First-principles data

Compound	Space group	Method	Formation enthalpy [eV per atom]	observed
tetragonal H2SiO2	P41212	r2SCAN	-1.8	-
Na2V2As2O	I4/mmm	r2SCAN	-1.1	-
tetragonal Ni2PdBe2	P4/mmm	r2SCAN	-0.4	-
AgSO3F	P21	r2SCAN	-1.3	-
Ti8Sb	P63/mmc	r2SCAN	-0.1	-
rhombohedral CsBO2	R-3c	r2SCAN	-2.4	formation enthalpy = -972 kJ/mol (298 K)
tetragonal MgRhGa	P4/nmm	r2SCAN	-0.6	-
orthorhombic CsCoO2	Pna21	r²SCAN+U	-1.4	-
GdZnAlTe4	Pnma	r²SCAN+rVV10	-0.8	-
B-V2O5	C2/c	r²SCAN+rVV10	-2.5	V2O5 (Pmmn): formation enthalpy = -373 kcal/mol (298 K)
tetragonal YRuGe	P4/nmm	PBE	-0.7	-
K3Ru4P5	C2/m	r²SCAN+rVV10	-0.7	-
tetragonal RbCaSb	P4/nmm	PBE	-0.8	-
hexagonal Y3In	P63/mmc	r2SCAN	-0.4	-
hexagonal Zr6FeZn2	P-62m	PBEsol	-0.2	-
rhombohedral Mn2O3Br	R-3m	PBE	-1.3	-